First-principles data

Task: estimate the PBE0-D3(BJ) result for gaseous Fe(dmamp)2 (dmamp: 1-dimethylamino-2-methyl-2-propoxo) (remark: a ground state's spin is unsure).
Answer: E_T − E_Q 31.9 kJ mol⁻¹ and energy of the broken-symmetry singlet relative to the quintet 80.1 kJ/mol